Task: estimate the mBEEF result for CsRbBr2F2 [#63] (remark: doubtful: it includes the strain energy of another functional's geometry).
Answer: RbBrF–CsBrF mixing energy (I4/mmm endmembers as reference) 7.827 meV/atom

Task: estimate the LAK result for Cs3RbBr4F4 [#38] (remark: doubtful: it includes the strain energy of another functional's geometry).
Answer: RbBrF–CsBrF mixing energy (I4/mmm endmembers as reference) 7.123 meV/atom